Simulation summary

Within harmonic transition-state theory on optB88-vdW//rev-vdW-DF2, *SiH2Cl2 → *SiH2Cl + *Cl over Rh(111) (remark: the same calculation in rev-vdW-DF2 missed its lab check on barriers; it probably has a faster way to split; only an estimate, as no saddle converged; a reactant or product has no intact minimum) is found to have a log10 of the backward rate constant in site⁻¹ s⁻¹ at 300 °C and unit coverages of 0.3. Within r2SCAN-D4//PBE0-D3(BJ), the gas-phase reaction SbH2Et → SbH3 + C2H4 (remark: not checked against measurements) is found to have a reaction enthalpy change, ΔH_rxn (298 K) of 106.3 kJ mol⁻¹. (cyclopentadienyl)tris(dimethylamido)hafnium adsorbed on a full inhibitor layer of butyltrihydroxysilane (bound by Si(nBu)(OH)3 + OH* → SiC4H11O3* + H2O; 4.2 per nm²), less one molecule per cell, on amorphous HfO2 with 6.7 OH per nm² (1.19 nm² cell) was studied in transition-state theory on optB88-vdW//r2SCAN+rVV10 (remark: not checked against measurements; one patch of a glass that a learned potential made; the reference layer relaxed to a lower form; with estimated vibrations), where its Arrhenius activation energy Ea,des for desorption of the intact molecule, T = 250 °C equals 1.03 eV, its log10 k_des (k_des in s⁻¹) for desorption of the intact molecule at 150 °C equals 6.8, its log10 k_des (k_des in s⁻¹) for desorption of the intact molecule at 250 °C equals 9.2 and its log10 k_des (k_des in s⁻¹) for desorption of the intact molecule at 350 °C equals 10.8. Within transition-state theory on PBE0-D3(BJ) with Lindemann falloff, the gas-phase reaction Al(N(CH3)2)2(EtCp) → Al(cyclo[C(CHCH3)CHCHCHCH])(N(CH3)2) + HN(CH3)2 (remark: the same calculation in ωB97M-V missed its lab check on main-group rates; the saddle lies below the separated products) is found to have a log₁₀ kub (s⁻¹), upper bound at T = 300 °C and p(N2) = 100 Pa of -1.3. Within HSE06-D3(BJ)//r2SCAN+rVV10, the reaction O-[C3H9Si]* + MoCl5 → O-MoCl4* + [C3H9Si]Cl at a full inhibitor layer of (dimethylamino)trimethylsilane (bound by SiMe3(NMe2) + H* → SiC3H9* + C2H7N; 2.5 per nm²) on amorphous Si2N2O (1.7 NH2/nm², 3.4 OH/nm², 3.4 NH/nm²) (1.18 nm² cell) (remark: not checked against measurements; from a constrained structure, not a true saddle; its edge-sharing tetrahedra may be unusually reactive; its electronic state is in doubt; one patch of a glass that a learned potential made; the slab has a lower form) is found to have an activation barrier from the adsorbed state of 1.79 eV. polar orthorhombic HfO2 (space group 29) with cation-site Sc at 6.25% and compensating O vacancies on 1.56% of the O sublattice ((111) film at +3% biaxial strain, one quasi-random Hf30Sc2O63 cell, single domain, axis 1 the long one and 3 along the polarization as counted from fluorite) was studied in r2SCAN+rVV10 (remark: functionals disagree widely), where its clamped-ion e33 equals 0.54 C/m² and its internal-strain term of e33 equals -2.40 C/m². the gas-phase reaction SnMe3(OSiMe3) → SnMe3 + OSiMe3 was studied in a collision-limit estimate on PBE0-D3(BJ) (remark: not checked against measurements), where its log10 k∞ (s⁻¹), upper bound, 200 °C equals -25.5, its log10 k∞ (s⁻¹), upper bound, 300 °C equals -17.6 and its log10 k∞ (s⁻¹), upper bound, 400 °C equals -12.1. Within PBEsol on rescaled r2SCAN geometries (VASP), interstitial helium at a (0001) single Shockley-type stacking fault, (3,1) in Zhdanov notation, in SiC (#186) (4H polytype, Zhdanov numbers counted towards the Si face, charge 0, relative to its lowest site in the bulk) (remark: not checked against measurements) is found to have a site energy E_site for a position adjacent to 4 Si and offset 0.3 Å from the middle of the fault toward the anion-polar face of 0.545 eV and a relative defect energy ΔE at a site with 3 silicon and 3 carbon neighbours, 2.4 Å from the fault mid-plane on the cation-face side of -0.009 eV. A self-supporting film (orientation (100), thickness 0.77 nm) of NiSi (#62) (12 atomic layers, both faces Si-terminated and cut 0.87 Å above the next Ni layer, with 5.4 Cl atoms/nm² adsorbed in an ordered layer on the top face, 300 K, current along [010]) was studied in PBEsol on rescaled r2SCAN geometries (remark: not checked against measurements), where its ballistic conductance per unit width for a Fermi level shift of -0.2 eV equals 6.38 G₀/nm, its ballistic conductance per unit width for a Fermi level shift of -0.1 eV equals 5.75 G₀/nm, its ballistic conductance per unit width for a Fermi level shift of +0.1 eV equals 5.78 G₀/nm and its ballistic conductance per unit width for a Fermi level shift of +0.2 eV equals 4.78 G₀/nm. a 180° wall with an (010) wall plane in the polar o-phase (Pca2_1) of Hf0.375Zr0.625O2 (with the tetragonal pattern reversed and the polar layers in register, which is locally Pbca, one random arrangement of 168 sites) was studied in PBEsol on r2SCAN+rVV10 geometries (remark: not checked against measurements), where its domain wall formation energy per unit area equals -19 mJ/m² and its mean barrier for the wall to move one step, held flat (with oxygen crossing the cation plane) equals 228 mJ/m². Within r2SCAN-D4//ωB97X-D3(BJ), the EI fragmentation pathway CuH + e⁻ → Cu⁺ + H + 2e⁻ (gas phase) (remark: not checked against measurements) is found to have a minimum energy thermochemically required for the reaction at 0 K of 11.07 eV. Within optB88-vdW//rev-vdW-DF2, the reaction SiH2Cl2* → SiH2Cl* + Cl* on Sc/Si-terminated ScSi(010) (axes c < a < b) (remark: not checked against measurements; the program warned about an electronic state) is found to have an energy of reaction with all species adsorbed separately of -0.81 eV. Within optB86b-vdW, a 0°-aligned H-MoTe2 homobilayer with the top layer's anions over the bottom layer's cations (AbA BcB) (under a vertical pressure of 0.5 GPa, sites lettered from the bottom, anions in capitals) (remark: not checked against measurements) is found to have a potential step ΔV (upper minus lower vacuum) of -64.5 mV, an interlayer C-mode frequency (rigid-layer approximation) of 17.7 cm^-1, a layer-breathing mode (LBM) frequency for rigid layers of 27.2 cm^-1, a splitting between the two highest valence bands at K of 76 meV and a mean on-site electrostatic potential of the top layer with respect to that of the bottom layer of -60.5 mV. Within LAK on r2SCAN geometries, an O atom (bonded to 3 In and 1 Zn; 2.71 Å from the defect) at an O vacancy (charge 0; the missing O was bonded to 3 In; nearest metals In at 1.8 Å, In at 1.9 Å, In at 2.3 Å, Ga at 3.2 Å and Zn at 3.6 Å) in low-density amorphous InGaZnO4 (4.75 g/cm³) (remark: such values missed their lab check; a learned potential made the glass; the sign means little, as η is near 1) is found to have an electric quadrupole coupling constant C_Q of the O-17 nucleus of 1.88 MHz. Within r2SCAN-D4//ωB97X-D3(BJ), electron-impact ion-pair formation from gas-phase Mo(C2H4)(CO)2 producing Mo(C2H4)(CO)⁻ and CO⁺ (remark: not checked against measurements; a ground state's spin is unsure) is found to have a minimum energy thermochemically required for the reaction at 0 K of 15.27 eV. the O-site N dopant in amorphous InGaZnO (In/Ga/Zn = 1/4/1) (at an O site originally bonded to Ga at 1.88 Å, Ga at 1.89 Å, Ga at 2.00 Å, Fermi level at the conduction band minimum, against ½N2 and ½O2) was studied in DD-PBE0 (remark: a learned potential made the glass; not checked against measurements, and a related check on crystals missed; one site in one model; may include the glass's own relaxation), where its defect formation energy, q = -1 equals 2.94 eV.